Computed values

We ran rev-vdW-DF2 on ordered GeS0.5Te0.375Se0.125 in Cm and found that its enthalpy of mixing ΔH_mix from the Pmn21 end members Ge2SSe and Ge2STe is 4.742 meV/atom and its hole effective mass (harmonic mean over directions) is 0.233 m₀.